Zr$_{4}$NiP [P4/mcc], (100) face, top layer half a layer of P, then Zr / r2SCAN meta-GGA / surface energy: 1.85 J/m²
Ge$_{2}$AsTe$_{4}$ [C2/m], (20$\bar{1}$) face, top layer Te, then Ge / r2SCAN+rVV10 / surface energy: 0.24 J/m²
SrBi$_{2}$O$_{4}$ [C2/m], (60$\bar{1}$) face, top layer Bi, then O (out of 4 O), half a layer of O, Bi, Sr, Bi, half a layer of O, 3 O (out of 4 O), Bi and Sr / r2SCAN+rVV10 / surface energy: 0.36 J/m²
EuCu$_{2}$Sn$_{2}$ [C2/m], (100) face, top layer half a layer of Eu, then Sn / r2SCAN meta-GGA / surface energy: 0.95 J/m²
monoclinic yttrium oxytungstate, (013) face, top layer half a layer of O, then O / r2SCAN meta-GGA / surface energy: 0.95 J/m²
BaCu$_{8}$P$_{4}$ [I4/m], (350) face, top layer Cu$_{2}$P$_{2}$, then BaCu$_{4}$ / r2SCAN meta-GGA / surface energy: 1.26 J/m²
CsK$_{2}$Sc(PO$_{4}$)$_{2}$ [P$\bar{3}$m1], (10$\bar{1}$0) face, top layer K (out of KPO), then O, PO (out of KPO) and 2 O / r2SCAN meta-GGA / surface energy: 0.73 J/m²
La$_{6}$Ge$_{2}$Te$_{3}$Se [C2/m], (001) face, top layer half a layer of Se, then La / r2SCAN+rVV10 / surface energy: 1.04 J/m²